formula	system	theory	F_restoring on MoS at t = 14.51 fs [eV/Å]	F_restoring on MoS at t = 29.52 fs [eV/Å]	F_restoring on MoS at t = 45.95 fs [eV/Å]	F_restoring on MoS at t = 64.47 fs [eV/Å]	F_restoring on MoS at t = 86.5 fs [eV/Å]	F_restoring on MoS at t = 111.7 fs [eV/Å]
initially bare Mo(100), then modified (added S: 7.6 per nm²)	recoil ejection of MoS from the surface, kick along the outward normal to the group MoS as a whole with ligands that it shared with its neighbours, which has 9 Mo-Mo, 3 Mo-S and 4 S-Mo bonds to the surface and whose Mo lies 1.25 Å below the highest atom, 0.79 nm² cell at 0 K, one trajectory after a recoil of 10.25 eV	r²SCAN molecular dynamics	4.54	3.99	2.58	1.90	1.87	1.54